First-principles data

formula, case, functional, instantaneous Ek of Hf in the surface-normal direction at 178.86 fs [eV], instantaneous Ek of Hf in the surface-normal direction at 226.57 fs [eV]
clean HfN(100), "recoil ejection of Hf from the surface, kick along the outward normal to the Hf atom, which has 5 Hf-N bonds to the surface and lies 0.14 Å below the highest atom, 0.82 nm² cell at 0 K, one trajectory after a recoil of 10.5 eV", r²SCAN molecular dynamics, 1.14, 0.85